compound; symmetry; case; functional; substitution energy [eV]
Ruddlesden-Popper Ba2ZrO4; I4/mmm; Ti substituting for Zr, 1 in 5; r2SCAN+D3(BJ); 0.83